Computed values

Crystal	Symmetry	Method	Remark	Result
CrRh2Se4	C2/m	r2SCAN	metallic, and in good metals electrons carry most of the heat	electronic thermal conductivity at 300 K from the Wiedemann–Franz law (PBEsol) 4.6 W/m-K; Pugh's ratio B/G 1.92; longitudinal sound velocity 4.29 km/s; vt 2.38 km/s; mean sound velocity vm 2.65 km/s; TD 294 K; κph,min 0.70 W/m-K
Nb₄SnB₂P	P6̄m2, hexagonal	r2SCAN	metallic, and in good metals electrons carry most of the heat	electronic thermal conductivity LσT at 300 K (Wiedemann–Franz) 29 W/m-K; Pugh's ratio B/G 1.61; longitudinal sound velocity 6.72 km/s; vt 3.92 km/s; mean sound velocity vm 4.35 km/s; TD 521 K; κph,min 1.3 W/m-K
intermetallic Y₃Mg₂Sn	P3̄m1, trigonal	r2SCAN	metallic, and in good metals electrons carry most of the heat	electronic thermal conductivity LσT at 300 K (Wiedemann–Franz) 16 W/m-K; Pugh's ratio B/G 1.76; longitudinal sound velocity 4.55 km/s; vt 2.59 km/s; mean sound velocity vm 2.88 km/s; TD 286 K; κph,min 0.61 W/m-K
TiS	P63/mmc	r2SCAN	metallic, and in good metals electrons carry most of the heat	electronic thermal conductivity LσT at 300 K (Wiedemann–Franz) 14 W/m-K; Pugh's ratio B/G 1.77; longitudinal sound velocity 7.55 km/s; vt 4.28 km/s; mean sound velocity vm 4.76 km/s; TD 577 K; κph,min 1.5 W/m-K